First-principles data

Crystal	System	Theory	Remark	Result
alpha-quartz silicon dioxide	(H_i–Al_Si) defect complex, μ_tot(q = 0) = 0 μB, μ_tot(q = -1) = 1 μB	DD-r²SCAN	one charge is never the lowest (negative U); one vibration describes it poorly; from an extrapolated curve; such values missed their lab check	SHR in charge state -1, from the geometry of charge state 0 100
cubic yttria	Co_Y, 6-fold O-coordinated Y site, mean distance 2.28 Å, total magnetic moment 3 μB for q = -1 and 2 μB for q = -2, metastable configuration for q = -1	HISS	one vibration describes it poorly; such values missed their lab check	SHR in charge state -1, from the geometry of charge state -2 60; effective phonon energy ħΩ in charge state -1, along the -1/-2 configuration coordinate 23 meV; SHR in charge state -2, from the geometry of charge state -1 67; effective phonon energy ħΩ in charge state -2, along the -1/-2 configuration coordinate 20 meV
wurtzite zinc(II) oxide	P_O, μ_tot(q = +7) = 0 μB, μ_tot(q = +6) = 1 μB	HSE06 hybrid DFT	it has rearranged away from the named sites; the same atoms are lower as another defect; an unsure charge correction; one vibration describes it poorly; from an extrapolated curve; such values missed their lab check	SHR in charge state +6, from the geometry of charge state +7 48
m-zirconium dioxide	N_i, μ_tot(q = -1) = 0 μB, μ_tot(q = -2) = 1 μB	HSE06 hybrid DFT	a lower electronic state was found; one charge is never the lowest (negative U); one vibration describes it poorly; from an extrapolated curve; such values missed their lab check	SHR in charge state -2, from the geometry of charge state -1 84